Crystal  Space group  Case  Theory  Remark  Result  measured
Nb2TaTi3C6  P2/m  -  PET-OMAD-S (machine-learned potential)  -  formation energy -0.84 eV per atom  -
Al2GaYN4  P-42m  Cd(Al), 1 in every 8 substituted  DFT-PBEsol  doubtful  net spin moment of the cell 0.448 μB; largest spin moment on one atom 0.039 μB  -
Al3CuPt(11-20)  P3m1  6.3 Å thick film  DFT-PBEsol  -  mean distance to the nearest neighbour 2.484 Å; distance between the film's outermost nuclei 4.376 Å; shortest distance between two atoms 2.453 Å  -
Al3In3SbP2As3(10-10)  P31m  6.2 Å thick film  HSE06@PBE  -  electron affinity 4.19 eV  -
orthorhombic barium dichloride  Pnma  neutral V(Cl) (12-fold site), 24 atoms per supercell  HSE06@PBE  -  calculated widest gap near the Fermi level 4.784 eV; calculated gap between filled and empty levels 1.022 eV; net spin moment of the cell 1 μB; largest spin moment on one atom 0.022 μB  -
Cr2SeTe  P-3m1  -  DFT-PBE  -  lattice constant a 3.954 Å; lattice constant c 12.61 Å  -
Zn2Ba3As4(010)  C2/m  9.0 Å thick film  DFT-PBE  -  surface energy 0.60 J/m²  -
Sn2CGe  R3m  -  DFT-PBE  -  lattice constant a 3.967 Å; lattice constant c 20.11 Å  -
zinc monoxide  -  -  HSE06@PBE  -  calculated smallest direct gap 2.581 eV  band gap 3.35 eV (hexagonal)
Ni2Pd4Si3(010)  Amm2  10.6 Å thick film  DFT (r2SCAN)  -  work function 4.72 eV  -
Zn4CdS5(11-20)  R3m  7.7 Å thick film  B3LYP+D4  -  ionization energy 6.86 eV  -
chalcopyrite magnesium germanium diphosphide(110)  -  4.1 Å thick film  SCAN  -  ionization energy 5.90 eV  -
In2SeS  R3m  sheet, number of layers: 2  PBE+D3(BJ)  -  ionization energy 5.79 eV  -
BiPb  P4/mmm  -  PET-OMat-S (machine-learned potential)  -  formation energy 0.05 eV per atom  -
Si3Ge2Sn(100)  Imm2  H-terminated 8.1 Å slab  SCAN  -  electron affinity 3.59 eV  -
TlGaSeTe  P3m1  -  PBE+D3(BJ)  -  calculated band gap 0.00 eV  -